With rev-vdW-DF2, we obtain for SiC adsorbed on Si-terminated PtSi(011) (axes b < a < c) a shortest C–Si bond length between adsorbate and surface of 1.85 Å, a shortest C–Pt bond length between adsorbate and surface of 2.15 Å, a shortest Si–Pt bond length between adsorbate and surface of 2.53 Å, a shortest adsorbate-surface Si-Si bond length of 2.57 Å and a C–Si bond distance in the adsorbate of 1.88 Å.
Calculations on Cl on O's site in amorphous In-Zn oxide (In:Zn = 5:1) (mean over sites, Fermi level at the conduction band minimum, against ½Cl2 and ½O2) with HSE06 (relaxed in HSE06) (remark: a learned potential made the glass; not checked against measurements; the sites that gave a value needn't be typical; some sites trap no further electrons; some of its traps are shallow in r2SCAN, and may ionise in a larger cell) yield a charged-state formation energy (q = -1) of 3.78 eV.
Calculations on the reaction Hf(tfac)3* + Htfac(g) → Hf(tfac)4* + H* (on O) (tfac = trifluoroacetylacetonate) at a top Hf atom (originally bonded to 5 O) on bare amorphous HfO2 (1.19 nm² cell) with ωB97M-V//r2SCAN+rVV10 (remark: not checked against measurements; a state may be metastable; crowded by its periodic images; one patch of a glass that a learned potential made) yield a reaction energy ΔE for taking up the ligand of -0.78 eV.
With transition-state theory on optB88-vdW//r2SCAN+rVV10, we obtain for the reaction Si-H* + AsH3 → Si-AsH2* + H2 on Si(110), with one H on each top Si atom (1.25 nm² cell, gas at 10 Pa) (remark: r2SCAN+rVV10 missed its lab check on sticking probabilities) an activation energy of the reaction from the adsorbed state, from the local Arrhenius slope at 250 °C of 1.91 eV, a log10 of the rate constant from the adsorbed state in s⁻¹ at 250 °C of -6.8, a log10 kr (reverse reaction, kr in s⁻¹) at 250 °C of -11.4 and a log10 of the reactive sticking probability at 250 °C of -19.8.
With HSE, we obtain for missing O atom with H added, near the boundary of amorphous HfO2 on amorphous SiO2 (depth in a-HfO2 = 0.3 Å, relative to interface 1) (remark: one site in one model; its depth differs with its charge; not checked against measurements) an energy required to remove the H atom to a free atom, with the Fermi level at the CBM of amorphous HfO2 of 4.05 eV.
Calculations on an O atom (bonded to 1 Ga and 3 Zn; 3.56 Å from the defect) at an O vacancy (charge 0; the missing O was bonded to 4 Zn; nearest metals Zn at 1.6 Å, Zn at 1.7 Å, Zn at 1.7 Å, Zn at 1.9 Å and Zn at 3.7 Å) in a-Ga-Zn-O (cation ratio Ga:Zn = 1:5) with LAK on r2SCAN geometries (remark: such values missed their lab check; a learned potential made the glass) yield a ¹⁷O QCC (C_Q) of -2.88 MHz.
Calculations on the reaction Rh(Me-amd)(CO)2* → Rh(CH3NC(CH3)NCH2)(CO)2* + H* on Rh(111) (Me-amd: N,N'-dimethylacetamidinate) with rev-vdW-DF2 yield a breaking C-H bond distance at the TS of 1.58 Å, an absolute value of the transition-state imaginary frequency, frozen slab of 840 1/cm, a net adsorbate charge at the transition state from Bader analysis of -0.10 e and a zero-point energy correction to the forward activation energy of -0.18 eV.
With LAK on r2SCAN geometries, we obtain for an In atom (bonded to 5 O; 2.57 Å from the defect) at interstitial H (charge +1; as a hydroxyl; nearest metals Ga at 2.4 Å, In at 2.6 Å, In at 2.6 Å, Zn at 2.7 Å and Zn at 2.9 Å) in a-InGaZnO (In:Ga:Zn = 1:3:6) (remark: such values missed their lab check, which had only other elements; a learned potential made the glass) a nuclear quadrupole interaction constant C_Q(¹¹⁵In) of 226 MHz.
Calculations on the formation of SiHF(GeH3)2 and H2 from HF and SiH2(GeH3)2 in aqueous solution (pure water as a continuum only, non-dissociated solutes at 1 mol/L) with ωB97M-V/C-PCM//B3LYP-D4 (remark: checked against only a few measurements) yield a change in Gibbs energy on reaction at 25 °C of -79.7 kJ/mol.
Calculations on the reaction Mo(NH2)Br2* → Mo(HBr)(NH)Br* on Mo/N-terminated β-Mo2N(001) with harmonic transition-state theory on optB88-vdW//rev-vdW-DF2 (remark: the same calculation in rev-vdW-DF2 missed its lab check on barriers; the program warned about an electronic state; only an estimate, as no saddle converged) yield a log₁₀ of the backward rate constant kb (s⁻¹) at 300 °C of 9.6.
With r2SCAN+rVV10//rev-vdW-DF2, we obtain for the reaction SiHF2* → SiHF* + F* on Ir(111) (remark: not checked against measurements) a surface reaction energy ΔE, each adsorbate in its own cell of 1.02 eV.
With RPBE//rev-vdW-DF2, we obtain for an adlayer of atomic C on Si/Ti-terminated C54-TiSi2(131) (axes a < b < c) (1.11 nm² cell) (remark: not checked against measurements; the surface itself rearranges; at best metastable in rev-vdW-DF2; may be far too high, as forms that rebuild the surface were set aside) a mean reaction energy per adsorbate for forming the adlayer from CH4(g) and H2(g), at 10.9 nm⁻² of 2.34 eV.
Calculations on an O atom (bonded to 2 In and 2 Zn; 2.76 Å from the defect) at an O vacancy holding two H (charge 0; as two H on metals; the missing O was bonded to 1 In and 3 Zn; nearest metals Zn at 1.9 Å, In at 2.0 Å, Zn at 2.1 Å, Zn at 2.9 Å and Zn at 3.1 Å) in amorphous InGaZnO4 with a low mass density of 4.75 g cm⁻³ with HSE06 on r2SCAN geometries (remark: such values missed their lab check; a learned potential made the glass) yield a ¹⁷O QCC (C_Q) of 2.41 MHz.
With optB88-vdW//r2SCAN+rVV10, we obtain for the reaction [C5H7O2]* + AlMe2(OiPr) → Me* + [C5H7O2]AlMe(OiPr)* (AlMe2(OiPr) = isopropoxodimethylaluminium) at a full inhibitor layer of acetylacetone (enol) (bound by Hacac + OH* → C5H7O2* + H2O; 3.6 per nm²), less one molecule per cell, on amorphous Al2O3 with 7.2 OH per nm² (1.11 nm² cell) (remark: not checked against measurements; one patch of a glass that a learned potential made; the slab has a lower form) a reaction energy to the adsorbed products, relative to the separated reactants of -1.01 eV.
Calculations on an In atom (bonded to 5 O; 3.86 Å from the defect) at an O vacancy holding one H (charge -1; as H on metal; the missing O was bonded to 1 Ga and 2 Zn; nearest metals Zn at 2.0 Å, Zn at 2.0 Å, Ga at 2.1 Å, In at 2.6 Å and Ga at 3.3 Å) in a-InGaZnO (In:Ga:Zn = 5:1:3) with HSE06 on r2SCAN geometries (remark: such values missed their lab check, which had only other elements; a learned potential made the glass; metals trap two of the electrons, and in HSE06 such forms are almost never as stable as charge +1) yield a nuclear quadrupole interaction constant C_Q(¹¹⁵In) of -167 MHz.
With r²SCAN, we obtain for an O atom (bonded to 3 Ga at 1.86 to 2.09 Å) in glassy Ga2O3 (defect-free, melt-quenched sample 3) (remark: such values missed their lab check; a learned potential made the glass) a ¹⁷O QCC (C_Q) of 6.32 MHz and a quadrupolar asymmetry parameter ηQ of 0.34.
Calculations on B at the Σ = 9 (221)[1-10] symmetric tilt grain boundary in bcc Mo (interstitial solute, 3.36×10¹⁴ atoms/cm²) with LAK + Landauer transport (remark: the same calculation in r2SCAN missed its lab check on pure metals' clean boundaries; the solute changed the boundary's structure; may not be converged) yield an increase in resistance-area product over the clean boundary of 0.277 fΩ m², a resistance–area product (RA) of 1.22 fΩ m², an average probability of electron reflection of 58.4 % and a Landauer conductance per unit cross-sectional area of 0.4783 ×10¹⁵ S/m².
With r2SCAN-D4/SMD//B3LYP-D4 with 12 explicit outer waters, we obtain for [MoO2F3(OH)]²⁻ + HF ⇌ [MoO2F4]²⁻ + H2O in water (remark: not checked against measurements, and ωB97M-V/SMD's mean absolute error on binding constants is 1.8 log units) a logarithmic equilibrium constant log K at 25 °C of 1.9.
With transition-state theory on HSE06-D3(BJ)//r2SCAN+rVV10, we obtain for the reaction O-Mo(NtBu)2(NMe2)* + H2S → O-Mo(NtBu)2(SH)* + HNMe2 (co-reactant's ligand exchange; following O-H* + Mo(NtBu)2(NMe2)2 → O-Mo(NtBu)2(NMe2)* + HNMe2; the grafted Mo is bonded to one O of the surface) on silanol-terminated SiO2(101) in the α-cristobalite structure, αOH = 4.9 OH/nm² (single silanols only) (surface cell area 1.63 nm²) (remark: r2SCAN+rVV10 missed its lab check on barriers; the products lie above the transition state) a base-10 logarithm of the per-site rate (s⁻¹, per free site) of barrier crossing from the gas at 1 Torr and 100 °C of 4.0, a base-10 logarithm of the per-site rate (s⁻¹, per free site) of barrier crossing from the gas at 1 Torr and 200 °C of 3.5, a base-10 logarithm of the per-site rate (s⁻¹, per free site) of barrier crossing from the gas at 1 Torr and 300 °C of 3.2, a base-10 logarithm of the per-site rate (s⁻¹, per free site) of barrier crossing from the gas at 1 Torr and 400 °C of 3.1, a log10 k (s⁻¹) for barrier crossing starting from an intermediate, 100 °C of 5.7 and a log10 k (s⁻¹) for barrier crossing starting from an intermediate, 200 °C of 7.0.
Calculations on a surface N atom (bonded to H and Si, and to Hf of the adsorbate; accepting an H bond from N; 0.1 Å above the adsorbate-free surface's top heavy atom) beside the adsorbed product of the step N-Hf(NH2)2(NEtMe)* + NH3 → N-Hf(NH2)3* + HNEtMe (earlier: Hf(NEtMe)4 binds at N-H and loses NEtMe as HNEtMe, then NH3 replaces the grafted group's NEtMe with NH2, releasing HNEtMe (twice)) on β-Si3N4(0001) with 6.0 NH2 and 6.0 NH per nm² (coverage 0.67 per nm²) with r2SCAN+rVV10 (remark: the product may have lower forms) yield a d_N-H of 1.01 Å, a d_N-Si of 1.70 Å, an interatomic distance of the N-Hf bond (substrate to adsorbate) of 2.13 Å and a H···A distance as acceptor A in N–H···A of 2.30 Å.
Calculations on Ti migration by the vacancy mechanism in hcp Ru (P63/mmc) (path: the lowest for long-range travel, on Ru's site, paired with a vacancy of Ru) with r²SCAN (remark: a rival form or path lies close; the same calculation in PBEsol missed its lab check) yield a ΔP_min, lowest principal value of the transition-state elastic dipole tensor less the orientational average of the ground-state one (P > 0 for expansion) of -0.7 eV, a second-largest eigenvalue of the migration dipole tensor P_sad − ⟨Pgs⟩, ground state averaged over its orientations, positive sign for dilation of 0.9 eV and a largest principal value of the saddle-point elastic dipole tensor relative to the orientationally averaged ground-state dipole tensor (positive for lattice expansion) of 11.6 eV.
Calculations on wurtzite AlN with Zn on 25% of the cation sites and Zr on 25% of the cation sites (stress-free, one quasi-random Al24Zn12Zr12N48 cell) with HSE yield a static k value perpendicular to the c-axis at fixed strain of 10.87 and an ε33^S (static) of 18.16.
Calculations on Ag on Si's site in 4H-SiC (P63mc) (on the hexagonal site of Si, net spin 2 μB at charge +1 and 3 μB at charge 0) with DD-r2SCAN yield a (+1/0) donor level above the valence band of 0.41 eV and a donor ionization energy (+1/0) of 3.09 eV.
With HSE06-D3(BJ)//r2SCAN+rVV10, we obtain for the reaction MoCl5 → MoCl4* + Cl* on hydroxylated m-ZrO2(-111) with 4.5 bridging OH/nm² (1.33 nm² surface unit cell) (remark: r2SCAN+rVV10 missed its lab check on barriers; an unconfirmed saddle; includes a rearrangement of the surface; other bonds change too; the saddle may be that of another motion) an activation barrier relative to the adsorbed state of 0.38 eV.